According to r²SCAN on r²SCAN+rVV10 geometries, a surface Al atom (bonded to 3 N, and to Cl of the adsorbate; 1.8 Å below the adsorbate-free surface's top heavy atom) beside intact adsorbed AlMe2Cl on AlN(0001) with 0.75 F per top-layer Al atom (coverage 1.00 per nm²) (remark: the slab has an unscreened polarization field; at best metastable, as a reacted form is lower; a bond of the surface opens) has a Bader effective charge of aluminum in the ground state of 2.40 e and a QTAIM charge of Al in the presence of the core hole, including the hole's charge of 2.64 e.
At the r2SCAN meta-GGA level, the (C_O–Ca_Al) defect complex in alpha-Al2O3 in R-3c (charge +1, atom: Al with 3 O at 1.72 to 1.75 Å and 1 C at 1.93 Å, 1.9 Å from the defect) shows a ground-state partial charge on aluminum from Bader analysis of 2.44 e and a Bader charge difference Δq of Al (defective minus pristine crystal) of -0.07 e.
According to r²SCAN on r²SCAN+rVV10 geometries, a surface Al atom (bonded to 9 Al, and to W of the adsorbate; 0.1 Å below the adsorbate-free surface's top heavy atom) beside intact adsorbed WCl5 on bare Al(111) slab (coverage 0.91 per nm²) (remark: may be in another magnetic state) has a Bader effective charge of aluminum in the ground state of 0.32 e and a QTAIM charge of Al in the presence of the core hole, including the hole's charge of -1.56 e.